Calculated properties

According to PBE0-D3(BJ)//ωB97X-D3(BJ), the gas-phase conversion of TiF4 to Ti(OOH)F3 via protonolysis by H2O2 with release of HF (remark: the same calculation in ωB97M-V missed its lab check on activation energies) has an activation enthalpy ΔH‡ at 298 K for the singlet pathway from isolated reactants of 24.4 kJ/mol.
According to r²SCAN+rVV10, Mg-Zr co-doped h-BN-like AlN (4.17% Mg, 4.17% Zr of cation sites), constrained to be planar (cell and ions relaxed to zero stress, single Al44Mg2Zr2N48 SQS cell) (remark: not checked against measurements) has an a of 3.321 Å and a c lattice parameter of 4.178 Å.
At the CCSD(T)//ωB97X-D3(BJ) level, the gas-phase formation of In(C2H5)Cl2 and Zn(C2H5)Cl from InCl3 and Zn(C2H5)2 via ligand exchange (remark: not checked against measurements) shows a heat of reaction ΔH at 298 K of -64.9 kJ/mol.
According to r²SCAN+rVV10, the band of the antisymmetric B-H stretch of BH2 bonded to two Ge (one mode per cell) at the reacting site after the step BH3(g) + H* → BH2* + H2(g) (at a surface Ge atom next to Ge) on H-capped (001) face of silicon with 2×1 periodicity (lateral cell size 2.4 nm²) (remark: not checked against measurements; this method's intensities are noisy on Si and Ge, and weak ones by twofold or more; the product may have lower forms) has an infrared intensity I_⊥ (per cell, field perpendicular to the surface plane) of 0.0 km/mol.
According to RPBE//rev-vdW-DF2, the reaction SiCl3CH3* → SiCl2CH3* + Cl* on Ni/Si-terminated NiSi(111) has an energy of the activated complex relative to the reactant in the gas phase of 1.14 eV.
At the r²SCAN-D4//ωB97X-D3(BJ) level, the gas-phase dissociation Si(OH)2(OMe)2 → Si(OH)2(OMe) + OCH3 (remark: not checked against measurements) shows a bond dissociation energy D_0 of 4.95 eV.
At the PBE0-D3(BJ)//ωB97X-D3(BJ) level, Br⁻ production by DEA to gas-phase TaBr2 with TaBr as the neutral fragment (remark: not checked against measurements; includes a large, rough spin-orbit shift; a ground state's spin is unsure) shows a thermochemical threshold E_th(0 K) of 1.39 eV.
At the RPBE level, a vacancy of Al in B2 RuAl in Pm-3m (remark: not checked against measurements) shows a V_rel of -5.9 Å3, a defect-induced change in total magnetic moment of 0.0 Bohr magnetons, a slope of the defect formation energy versus biaxial strain in the (001) plane (tensile positive) of 76 meV/% and a strain derivative of the defect formation energy under uniaxial tension along [100] of 26 meV/%.
According to PBEsol + Boltzmann transport with a constant mean free path, TaPd2 in Immm, No. 71 (structure optimized with r2SCAN, axes chosen so that c > b > a) (remark: not checked against measurements) has a three-axis average of the transverse orbital MR at a field-mean free path product of 100 T nm of 0.45 %, a three-axis average of the transverse orbital MR at a field-mean free path product of 1000 T nm of 17 %, an orbital Δρ/ρ (B ∥ I, three-axis average, Bℓ = 100 T nm) of 0.42 % and an orbital Δρ/ρ (B ∥ I, three-axis average, Bℓ = 1000 T nm) of 15 %.
At the r²SCAN level, a Zn atom (bonded to 4 O; 2.67 Å from the defect) at an O vacancy holding one H (charge +1; as H on metal; the missing O was bonded to 1 In and 4 Zn; nearest metals Zn at 1.8 Å, Zn at 2.2 Å, In at 2.2 Å, Zn at 2.6 Å and Zn at 2.7 Å) in amorphous In-Zn oxide (In:Zn = 1:5) (remark: not checked against measurements; a learned potential made the glass; without the cell's charged background, about 0.2 eV higher per unit of positive charge; with the core hole its sign may differ) shows an initial-state ΔBE(Zn 1s) vs. the Zn mean in the defect-free film of 0.05 eV and an initial-state Zn 1s core-level binding energy shift relative to the same atom in the defect-free structure of -0.19 eV.
At the r²SCAN ΔSCF on r²SCAN+rVV10 geometries level, a Br atom (bonded to Hf; accepting an H bond from O; one of 4 alike) of intact adsorbed HfBr4 on α-cristobalite SiO2(101) surface with 2.4 OSi(CH3)3 and 2.4 OH groups per nm² (coverage = 0.61/nm2) (remark: not checked against measurements; one of several forms of this termination) shows a ΔE_B(Br 3d5/2) relative to Hf-bonded Br in HfBr4 gas of -1.87 eV, a Br 3d5/2 binding-energy shift excluding final-state relaxation, relative to Br bound to Hf in gaseous HfBr4 of -0.98 eV and a final-state term of ΔBE(Br 3d5/2) vs. gas-phase HfBr4 (reference Br bonded to Hf) of -0.89 eV.
According to r²SCAN+rVV10, the reaction HfCp(OMe)3 → Hf(OMe)3* + C5H5* (HfCp(OMe)3 = (cyclopentadienyl)trimethoxohafnium) on Co(0001) (clean surface) (lateral cell area: 0.84 nm²) (remark: this method missed its lab check on barriers; crowded by its periodic images; the saddle covers only part of the step; the saddle may be that of another motion) has an energy barrier with respect to the adsorbed state of 0.63 eV and an apparent activation energy relative to the separated reactants of -1.44 eV.
According to r²SCAN ΔSCF, an O atom (neighbours Ga at 1.83 Å (which has 4 O), Ga at 1.87 Å (4 O), In at 2.09 Å (5 O)) in amorphous InGaO_x (In/Ga = 1/1) (defect-free, melt-quenched sample 3) (remark: not checked against measurements; a learned potential made the glass) has an O 1s binding energy relative to the average for oxygen in the defect-free film of 0.42 eV.
At the r²SCAN level, a Zn atom (neighbours O at 1.80, 1.88 and 2.20 Å; nearest metal Zn at 2.90 Å; 2.41 Å from the defect) at an O vacancy (charge +2; the missing O was bonded to 2 Ga and 3 Zn; nearest metals Zn at 2.1 Å, Ga at 2.2 Å, Zn at 2.4 Å, Zn at 2.4 Å and Ga at 2.8 Å) in InGaZnO4 (amorphous, low density, 5.53 g/cm³) (remark: not checked against measurements; a learned potential made the glass; includes a lasting rearrangement of the glass; without the cell's charged background, about 0.2 eV higher per unit of positive charge; with the core hole its sign may differ) shows an initial-state ΔBE(Zn 1s) vs. the Zn mean in the defect-free film of 1.13 eV and an initial-state Zn 1s core-level binding energy shift relative to the same atom in the defect-free structure of 0.87 eV.
According to GGA-PBEsol, bcc Mo symmetric tilt Σ9 (221)/[1-10] GB with W solute (one impurity atom per 0.89 nm²) (remark: only its sign in r2SCAN was checked against measurements) has a change in ideal work of separation per segregant atom, Rice-Wang thermodynamic model, segregant at its most favourable site on either fracture surface (negative if embrittling) of 0.01 eV.
At the ωB97M-V/SMD//B3LYP-D4 with no outer waters level, the aqueous equilibrium [Cr(H2O)6]³⁺ + NH3 ⇌ [Cr(NH3)(H2O)5]³⁺ + H2O (remark: this method missed its lab check; the method's mean absolute error on like measurements is 8.1 log units) shows a common logarithm of the equilibrium binding constant at 25 °C of 7.8 and a standard Gibbs free energy of reaction at 25 °C of -44.7 kJ/mol.
At the a collision-limit estimate on ωB97M(2)//PBE0-D3(BJ) level, the gas-phase reaction YCl2(SH) → YCl2 + SH (remark: not checked against measurements) shows a log10 of an upper bound on the high-pressure rate constant in s⁻¹ at 200 °C of -25.4, a log10 of an upper bound on the high-pressure rate constant in s⁻¹ at 300 °C of -18.0 and a log10 of an upper bound on the high-pressure rate constant in s⁻¹ at 400 °C of -12.8.
According to RPBE + transition-state theory with r²SCAN vibrations, HfSi in Pnma, No. 62 (stoichiometric composition) (remark: the same calculation in r2SCAN missed its lab check on diffusion in compounds; a lower path may exist) has an E_a(Hf, ∥ c, 300 °C) for net transport, non-tracer of 5.51 eV, a log₁₀(D_c / cm² s⁻¹) for net Hf transport at 100 °C (non-tracer) of -74.4, a log₁₀(D_c / cm² s⁻¹) for net Hf transport at 300 °C (non-tracer) of -48.5 and a log₁₀(D_c / cm² s⁻¹) for net Hf transport at 400 °C (non-tracer) of -41.3.
At the r²SCAN level, single-layer CuInP2S6 with the CuInP2S6 structure (in a form with the mobile ion in the middle plane, moved towards the other metal, on the polar form's lattice) (remark: not checked against measurements) shows a ΔE relative to the polar state of 266.37 meV per 10-atom cell.
At the transition-state theory on RPBE//r²SCAN+rVV10 level, the ligand transfer F* + AlCl(CH3)2 → CH3* + AlFCl(CH3), which hands CH3 to a top Hf atom (originally bonded to 5 F and 3 O; already with 1 CH3 in place of as many F) on fluorinated monoclinic HfO2(-111), with 18.3 F per nm² (1.31 nm² cell) (remark: r2SCAN+rVV10 missed its lab check on barriers; a higher saddle may lie on the way; a lower path may exist; a surface atom is also pulled from its site; the barrier may be largely the molecule's release from another site; the products lie above the transition state; the starting surface has a lower form; the surface is metastable, as it has a lower form; this method's largest rise lies between other states) shows a log10 of the gas-surface reaction rate per open site in s⁻¹ at 1 Torr and 250 °C, gas phase as the initial state of -2.5 and a log10 of the gas-surface reaction rate per open site in s⁻¹ at 1 Torr and 350 °C, gas phase as the initial state of -2.2.
According to RPBE//rev-vdW-DF2, the reaction Ru(Me-amd)2* → Ru(Me-amd)* + Me-amd* on Ru(10-15) (Me-amd: N,N'-dimethylacetamidinate) (remark: the barrier may be too low, as DFT didn't follow the whole path; the barrier may be far too high, as the path may not begin at the reactant's lowest pose) has an energy barrier for the surface reaction from the adsorbed initial state of 0.03 eV.
According to ωB97M-V//ωB97X-D3(BJ), the gas-phase dissociative ionization e⁻ + SiCl(NMe2)3 → SiCl(NMe2)2⁺ + NMe2 + 2 e⁻ (remark: not checked against measurements) has a thermochemical threshold E_th(0 K) of 9.96 eV.
At the r²SCAN+rVV10 on r²SCAN geometries level, one extra Co atom in amorphous SiC:H containing 42% H (q = 0, average of the lowest-energy sites of the cells) (remark: not checked against measurements; the glass is a bond-switching model; the glass settled further in some cells) shows a solution energy referenced to bulk Co of 1.43 eV and an incorporation energy relative to an isolated Co atom of -3.46 eV.
According to transition-state theory on r²SCAN+rVV10, MoO2Cl2 adsorbed on a full inhibitor layer of pyridine (bound by pyridine → C5H4N* + ½ H2; 4.7 per nm²), less one molecule per cell, on W(110) (clean surface) (1.48 nm² surface unit cell, gas-phase pressure of 10 Pa) (remark: not checked against measurements; it binds more strongly between the inhibitors; the adsorbed precursor has a lower state, perhaps behind a barrier; the inhibitors move aside, over an unknown barrier; with estimated vibrations) has a log10 θ_mol,eq (fractional, non-reactive) at 400 °C of 0.0.